DFT results

LDA gives a Pt-for-Ir substitution (PtIr) in half-Heusler IrTaGe (1/8 substitution) (remark: doubtful: it includes the strain energy of another functional's geometry) an energy of substitution of 0.9 eV.
r2SCAN gives a Ta-for-Cu substitution (TaCu) in CuBC₄N₄ in No. 215 (1/4 substitution) an energy of substitution of 1.7 eV.